First-principles data

According to DFT (PBEsol), La2Mg3O6 in #160 has a formation enthalpy of -2.80 eV atom⁻¹.

At the DFT-LDA level, Al4Co5Ta in #123 (remark: doubtful: it includes the strain energy of another functional's geometry) shows a formation enthalpy of -0.61 eV atom⁻¹.

At the DFT-LDA level, Ir2FeCr in #10 (remark: doubtful: it includes the strain energy of another functional's geometry) shows a formation enthalpy of -0.19 eV atom⁻¹.

At the r2SCAN meta-GGA level, CsCl-type neptunium monoarsenide shows a formation enthalpy of -1.03 eV atom⁻¹.

According to r2SCAN meta-GGA, Pb2SnRh6Ti3 in #71 has a formation enthalpy of -0.60 eV atom⁻¹.

At the r²SCAN+rVV10 level, ordered Zr0.8Ti0.2N in #166 (remark: doubtful: it includes the strain energy of another functional's geometry) shows a formation enthalpy of -2.04 eV atom⁻¹.

According to r²SCAN+SOC, Ir2Ti4Si3Ge in #74 (remark: doubtful: it includes the strain energy of another functional's geometry) has a formation enthalpy of -0.89 eV atom⁻¹.

According to MACE-MPA-0 (machine-learned potential), Zn3Ag5 in #10 has a formation enthalpy of -0.04 eV atom⁻¹.

According to r²SCAN+SOC, Zr5Se4 in I4/m has a formation enthalpy of -1.29 eV atom⁻¹.

According to PET-OMat-S (machine-learned potential), ZrTiMoPd in P4mm has a formation enthalpy of -0.39 eV atom⁻¹.

According to RPA@r²SCAN, Hg2BiSbO6 in R-3 has a formation enthalpy of -1.03 eV atom⁻¹.

At the PET-OMAD-S (machine-learned potential) level, CsInCdCl6 in P312 shows a formation enthalpy of -1.38 eV atom⁻¹.

At the MACE-MPA-0 (machine-learned potential) level, Zr4Co7Ge6 in Im-3m shows a formation enthalpy of -0.60 eV atom⁻¹.

At the SevenNet-l3i5 (machine-learned potential) level, Mn8Ir in #139 (remark: not the ground state) shows a formation enthalpy of -0.07 eV atom⁻¹.

At the DFT (PBEsol) level, Au3PSe4 in #31 shows a formation enthalpy of 0.06 eV atom⁻¹.

At the r²SCAN+D3(BJ) level, ordered AlTe0.5Se0.5 in #156 shows a formation enthalpy of -0.59 eV atom⁻¹.

At the PET-OMAD-S (machine-learned potential) level, ordered Sn0.4Si0.2Ge0.4 in #8 shows a formation enthalpy of 0.08 eV atom⁻¹.

At the PET-OMat-S (machine-learned potential) level, PbRbIBr2 in #36 shows a formation enthalpy of -1.33 eV atom⁻¹.

According to AM05, SnAl2SrO6 in #123 has a formation enthalpy of -2.44 eV atom⁻¹.

At the HSE06 hybrid DFT level, W3SiC in #63 (remark: doubtful: it includes the strain energy of another functional's geometry) shows a formation enthalpy of 0.04 eV atom⁻¹.

According to PET-OMAD-S+D3(BJ) (machine-learned potential), ordered As2Te1.5S1.5 in #8 has a formation enthalpy of -0.10 eV atom⁻¹.

At the optB88-vdW level, Mo2Ta in #227 shows a formation enthalpy of 0.06 eV atom⁻¹.

At the rev-vdW-DF2 level, YPt2B2C in I4/mmm (remark: doubtful: it includes the strain energy of another functional's geometry) shows a formation enthalpy of -0.65 eV atom⁻¹.

At the DFT (PBEsol) level, Pt8Mg in #139 shows a formation enthalpy of -0.26 eV atom⁻¹.

According to MACE-MPA-0 (machine-learned potential), MoZrHfN2 in #8 has a formation enthalpy of -1.22 eV atom⁻¹.

According to PET-MAD-S 1.6 (machine-learned potential), Ba2AgAuIn in Pmmn has a formation enthalpy of -0.57 eV atom⁻¹.

According to DFT (PBEsol), AgMg2O6I in #146 (remark: doubtful: two programs disagree under PBEsol) has a formation enthalpy of -1.36 eV atom⁻¹.

According to vdW-DF-C09, Al4Co4NbTaTi2 in #8 (remark: doubtful: it includes the strain energy of another functional's geometry) has a formation enthalpy of -0.34 eV atom⁻¹.

According to PET-OMat-S (machine-learned potential), Tm3PbSi in Pm-3m has a formation enthalpy of -0.33 eV atom⁻¹.

According to GAM, Ga4InP4Sb in #8 (remark: doubtful: it includes the strain energy of another functional's geometry) has a formation enthalpy of -0.21 eV atom⁻¹.

At the MS0 level, RuCr3V2 in #166 shows a formation enthalpy of 0.16 eV atom⁻¹.

At the DFT (PBEsol) level, Hg4SSe3 in P3m1 shows a formation enthalpy of -0.18 eV atom⁻¹.